Calculated properties

DFT (r2SCAN) run on LaYPd₆ (P4/mmm, No. 123) finished: number of electrons in occupied 5d states per La atom = 2.2, La 5d-band center vs. E_F (occupied states) = -2.93 eV, number of electrons in occupied 4f states per La atom = 0.3, La 4f-band center vs. E_F (occupied states) = -2.41 eV, number of electrons in occupied 4d states per Y atom = 1.9, Y 4d-band center vs. E_F (occupied states) = -2.82 eV
r2SCAN+rVV10 run on CsAgPb₂Cl₇ (I-4m2, No. 119) finished: interband contribution to ε_2 at 0.5 eV = 2.3, interband contribution to ε_2 at 0.75 eV = 1.3, interband contribution to ε_2 at 1 eV = 0.25, interband contribution to ε_2 at 1.25 eV = 0.24, interband contribution to ε_2 at 1.5 eV = 0.51, interband contribution to ε_2 at 2 eV = 0.88
DFT (r2SCAN) run on ThNi₂Zn (R-3m, No. 166) finished: D(E_F) = 0.50 per eV per atom
DFT (r2SCAN) run on EuCrO₃ (Pnma, No. 62), 151Eu Mössbauer resonance finished: chemical isomer shift of europium with respect to EuF₃ = -1.8 mm/s
hybrid DFT (HSE06) run on Mg(NO₃)₃ (Cc, No. 9) finished: computed E_g (direct) = 0.27 eV
DFT (r2SCAN) run on V₂WAl (P4/mmm, No. 123) finished: D(E_F) with spin-orbit interaction = 0.58 per eV per atom, E_coh with spin-orbit coupling = 5.29 eV atom⁻¹
DFT (r2SCAN) run on AgMgF₃ (R-3c, No. 167) finished: mean Bader atomic volume of silver = 17.7 Å3, mean Bader atomic volume of magnesium = 4.4 Å3, mean Bader atomic volume of fluorine = 12.5 Å3
DFT (r2SCAN) run on Sc3Zr2S8 (C2/m) finished: mean atoms-in-molecules (AIM) charge on Sc = 1.85 e, mean atoms-in-molecules (AIM) charge on Zr = 2.13 e, mean atoms-in-molecules (AIM) charge on S = -1.23 e
DFT (r2SCAN) run on NbNi5Ga4 (P4/mmm) finished: real part of the dielectric constant at a wavelength of 633 nm = -0.39, imaginary part of the dielectric function at 633 nm = 12
DFT (r2SCAN) run on LaFe₆Al₆ (Immm, No. 71) finished: number of electrons in occupied 3p states per Al atom = 2.3, Al 3p-band center vs. E_F (occupied states) = -3.41 eV
r2SCAN+rVV10 run on C₂₄H₃₈N₆O₄P₂PdS₄ (P-1, No. 2) finished: mean atoms-in-molecules (AIM) charge on N = -1.45 e, mean atoms-in-molecules (AIM) charge on H = 0.06 e, mean atoms-in-molecules (AIM) charge on Pd = 0.38 e, mean atoms-in-molecules (AIM) charge on C = 0.28 e, mean atoms-in-molecules (AIM) charge on P = 3.28 e, mean atoms-in-molecules (AIM) charge on O = -1.37 e
r2SCAN+U run on Cs₂K₃PuO₆ (C2/m, No. 12) finished: Pu-site μ_spin magnitude (incl. SOC) = 1.18 μ_B, net spin magnetic moment including spin–orbit interaction = 0.97 μB per formula unit
DFT (r2SCAN) run on LuNiAl₂ (Cmcm, No. 63) finished: mean Bader atomic volume of lutetium = 15.3 Å3, mean Bader atomic volume of nickel = 26.2 Å3, mean Bader atomic volume of aluminum = 12.7 Å3
hybrid DFT (HSE06) run on Li₃CrH₂O₂ (Cmmm, No. 65) finished: computed E_g (direct) = 4.41 eV
r2SCAN+rVV10 run on KNbOI4 (C2) finished: cell volume per atom = 32.8 Å^3/atom
DFT (r2SCAN) run on LuCoGa₅ (P4/mmm, No. 123) finished: lightness in the CIE L*a*b* color space = 78, a* coordinate in CIELAB color space = 1, b* value = -8, C* value in CIELAB color space = 8